Calculated properties

PET-OMat-S (machine-learned potential) run on AlBN2 in Pmc21, -3.6% biaxial strain in the (100) plane finished: mean lattice thermal conductivity at 300 K = 36.78 W/(m K), mean lattice thermal conductivity at 300 K with a single isotope of each element = 37.22 W/(m K)
HSE06 hybrid DFT run on tetragonal W₂Ni₄Al₃Ge₃ in I4/mmm finished: volume = 13.0 Å³/atom
LAK run on antifluorite magnesium silicide, under biaxial strain of +2% in the (111) plane, other dimensions fixed finished: energy relative to the unstrained cell = 7.959 meV/atom, mean in-plane stress, positive in tension = 2.910 GPa
DFT (PBEsol) run on trigonal LiHf₂N₃ in P3̄m1 finished: bulk modulus = 149 GPa